Computed values

PBEsol+D3 gives a two-dimensional structure of LiCN₄H₂O in P-1 (number of layers: 1) an electron effective mass of 4.12 electron masses. r²SCAN predicts that NaLi₂Rh₃S₆ in R-3 (remark: doubtful) has an electron effective mass of 0.61 electron masses. r2SCAN+D3(BJ)-ATM predicts that a two-dimensional structure of ZrBrCl in P2₁/m (number of layers: 1) (remark: doubtful) has an electron effective mass of 0.61 electron masses. HSE06+D3(BJ) predicts that Sb₄S₂SeTe₃ in Cm has an electron effective mass of 0.87 electron masses. DFT-LDA predicts that SnZrO₃ in R-3 (remark: doubtful) has an electron effective mass of 0.89 electron masses. rVV10 gives a sheet of InS in R-3m (3 layers) an electron effective mass of 0.19 electron masses. OFR2 gives Be₂GeSiAs₄ in I-4 an electron effective mass of 0.32 electron masses. r²SCAN predicts that Cd2SPo in I-42d has an electron effective mass of 0.05 electron masses. r2SCAN+rVV10 gives a two-dimensional structure of CoSeBr in C2/m (4 ML) (remark: doubtful) an electron effective mass of 0.44 electron masses. GGA-PBEsol gives Rb2CaCl2I2 in I4/mmm an electron effective mass of 0.33 electron masses. r²SCAN gives BaCa₂MgSi₂O₈ in P-3 an electron effective mass of 0.43 electron masses. r2SCAN+SOC predicts that PtSnS in Pca21 has an electron effective mass of 0.23 electron masses.